Simulation summary

Compound; Space group; Case; Theory; Remark; Result
hydroxylated α-Al2O3(0001) termination with 15.3 μ-OH/nm²; -; "F atom (in F4HMoO; bonded to Mo; accepting an H bond from O; one of 3 alike) of the adsorbed product of the step O-MoF5* + H2O → O-MoF4(OH)* + HF (earlier: MoF6 binds at O-H and loses F as HF), surface coverage 0.73 nm⁻²"; r2SCAN ΔSCF on r2SCAN+rVV10 geometries; "not checked against measurements; the product may have lower forms"; initial-state part of the F 1s shift (relative to F bonded to Mo in gaseous MoF6) -2.65 eV
alpha-GaN; -; Ag_{i} migration, path: the lowest for long-range travel within one plane, charge +1; DFT (r2SCAN); "a rival form or path lies close; not checked against measurements"; "lowest principal value of the saddle's elastic dipole less the ground state's orientation average (positive if it expands the crystal) -3.3 eV; middle principal value of the saddle's elastic dipole less the ground state's orientation average (positive if it expands the crystal) 1.2 eV; highest principal value of the saddle's elastic dipole less the ground state's orientation average (positive if it expands the crystal) 2.9 eV"
SiHF adsorbed on Si-terminated Mo5Si3(110); -; -; r2SCAN+rVV10//rev-vdW-DF2; the same calculation in rev-vdW-DF2 missed its lab check; formation energy (against HF(g), SiH4(g) and H2(g)) -2.06 eV
gaseous Os(OH); -; name: hydroxoosmium; r2SCAN-D4//ωB97X-D3(BJ); not checked against measurements; "adiabatic ionization energy 8.37 eV; vertical electron affinity 0.89 eV; adiabatic electron affinity 1.06 eV; anion vertical detachment energy 1.44 eV"
polar orthorhombic (Pca21) HfO2 with Sn on 6.25% of the cation sites; -; stress-free, one quasi-random Hf30Sn2O64 cell, lowest unconstrained path found for polarization reversal in 32 formula units; HSE06 on r2SCAN+rVV10 geometries; -; calculated band gap (at the transition state) 5.6 eV
cubic CoSi; No. 198; Si vacancy (V_{Si}); r2SCAN + transition-state theory with r2SCAN vibrations; "this method missed its lab check on diffusion in compounds; the vibrations' electronic state is unsure"; log10 of the defect's own diffusion coefficient in cm²/s at 300 °C -10.9
reaction SiCl2N(CH3)2* → N(CH3)2* + SiCl2* on Si-terminated PtSi(011) (axes b < a < c); -; -; harmonic transition-state theory on optB88-vdW//rev-vdW-DF2; the same calculation in rev-vdW-DF2 missed its lab check on barriers; "log10 of the forward rate constant in s⁻¹ (200 °C) 6.5; log10 of the forward rate constant in s⁻¹ (300 °C) 7.7; log10 of the forward rate constant in s⁻¹ (400 °C) 8.5; log10 of the backward rate constant in s⁻¹ (300 °C, per site at unit coverages) 6.1"
AlMe2Cl adsorbed on 4H-SiC(0001), with one OH on each top Si atom; -; 1.02 intact molecules per nm²; r2SCAN+rVV10; an idealized termination; "deformation energy of the surface 0.47 eV; deformation energy of the adsorbate 0.56 eV; interaction energy of the deformed adsorbate and surface -2.06 eV; nonlocal dispersion term of the adsorption energy -0.37 eV"
amorphous InGaZnO4 of low density (5.24 g/cm³); -; "O atom (bonded to 3 In and 1 Ga; 3.41 Å from the defect) at an O vacancy holding one H (charge -1; as H on metal; the missing O was bonded to 2 In and 1 Ga; nearest metals In at 1.6 Å, In at 2.0 Å, In at 2.9 Å, In at 3.5 Å and Ga at 3.5 Å)"; DFT (r2SCAN); "such values missed their lab check; a learned potential made the glass; metals trap two of the electrons, and in HSE06 such forms are almost never as stable as charge +1"; "quadrupole coupling C_Q of ¹⁷O -3.24 MHz; field-gradient asymmetry η 0.81"
cubic Mo; No. 229; biaxial tension, εxx = εyy, σzz = 0, z ⊥ (100); DFT (r2SCAN); -; "volume change (at 0.8% biaxial strain) 1.1 %; volume change (at 2% biaxial strain) 2.7 %; volume change (at 4% biaxial strain) 5.5 %; volume change (at 6% biaxial strain) 8.3 %; volume change (at 8% biaxial strain) 10.7 %; volume change (at 8.5% biaxial strain) 11.0 %"
gaseous RhCp(CO)(CNMe)⁻; -; doublet, anion of: carbonyl(cyclopentadienyl)(methyl isocyanide)rhodium; ωB97X-D3(BJ); -; zero-point energy 3.742 eV
HfCp2Me2 adsorbed on Si(100)-(2×1), with one Cl on each dimer atom; -; coverage 0.85 per nm², reacted: split into HfC11H13Cl (with Cl from the surface, unbound) and CH3 (on Si), 1 Hf-C bond opened; r2SCAN+rVV10; "not checked against measurements; other products may be lower"; reactive adsorption energy from the gas (negative if exothermic) -1.95 eV
methylated amorphous SiO2 (a model of SiOCH), with 2.8 Si-CH3 and 1.4 OH per nm²; -; tetrakis(dimethylamido)zirconium adsorbed, 1.45 nm² cell; rev-vdW-DF2//r2SCAN+rVV10; "not checked against measurements; one patch of a glass that a learned potential made; the slab may have a lower form"; molecular adsorption energy (negative if bound) -1.06 eV
gaseous SnFCl⁻; -; doublet, anion of: chlorofluorotin; ωB97X-D3(BJ); -; "Sn-F distance 2.017 Å; Sn-Cl distance 2.494 Å; Cl-Sn-F angle 96 degrees"
hydroxylated m-ZrO2(-111) slab carrying 4.5 bridging OH per nm²; -; "reaction C6H11O* + H2 → C6H12O + H* at a full inhibitor layer of 3-hexyne (bound by hexyne + H* → C6H11*; 3.0 per nm²), 1.33 nm² surface unit cell"; r2SCAN+rVV10; -; "H-O distance at the transition state (a bond that the reaction forms) 1.22 Å; H-Zr distance at the transition state (a bond that the reaction forms) 2.07 Å; H-H distance at the transition state (a bond that the reaction breaks) 1.01 Å; C-Zr distance at the transition state (a bond that the reaction breaks) 4.18 Å; O-Zr distance at the transition state (a bond that the reaction breaks) 2.79 Å; lower bound on the transition state's imaginary frequency 669 cm-1"
antipolar orthorhombic (Pbca) ZrO2 with Y on 12.5% of the cation sites and Nb on 12.5% of the cation sites; -; stress-free, one quasi-random Zr24Y4Nb4O64 cell; HSE06 on r2SCAN+rVV10 geometries; not checked against measurements; energy relative to the polar Pca21 phase -2.3 meV per formula unit